Calculations on MoSTe [Imma, orthorhombic] with AM05 yield a density of states within about 0.2 eV of the Fermi level of 0.874 states/eV per atom. Calculations on IrNb₉ [C2/m, monoclinic] with PET-OMat-S (machine-learned potential) yield an energy of formation of -0.2 eV/atom. Calculations on Mg₃Si₂Y₃Zn [P6̄2m, hexagonal] with PET-MAD-S 1.6 (machine-learned potential) yield a bulk modulus of 65 GPa. With PBEsol, we obtain for Al₇As₂P₅ [I4̄m2, tetragonal] an energy of formation of -0.5 eV/atom.